Computed values

At the HSE06 level, Fe replacing Si in beta-SiC (3C polytype, charge 0, spin 2, about C3v symmetry, nucleus: Si with 4 C at 1.88 to 1.90 Å, 3.09 Å from the atom with the most spin, mean of 3 alike) (remark: may be spin-contaminated; the isotropic part lacks core polarization) shows an isotropic hyperfine interaction with the ²⁹Si nucleus of -8.88 MHz and a ²⁹Si dipolar hyperfine coupling T (A∥ = a_iso + 2T) of -0.71 MHz.
At the r2SCAN on HSE06 geometries level, the Se-Bi pair (Se_Si–Bi_Si) in c-Si (charge 0, spin 1/2, about C3v symmetry, nucleus: Si with 4 Si at 2.34 to 2.36 Å, 5.79 Å from the atom with the most spin, mean of 3 alike) (remark: probably depends on the cell's size; the isotropic part lacks core polarization) shows an isotropic hyperfine interaction with the ²⁹Si nucleus of -18.8 MHz and a ²⁹Si dipolar hyperfine coupling T (A∥ = a_iso + 2T) of -0.52 MHz.